Simulation summary

| Crystal | System | Theory | Remark | Energy of the final state with respect to the neutral site plus free H2 [eV] |
|---|---|---|---|---|
| regular bond between Si and O near the interface of HfO2/SiO2/Si(110) | 1.0 Å into the amorphous SiO2 from interface 1, the upper (110) face of Si against SiO2, total charge 0, reaction: among the atoms of Si-O + H2, a step that breaks H-H and forms O-H and Si-H | HISS | one path at one site in one model; may include a change elsewhere in the stack; not checked against measurements | 1.85 |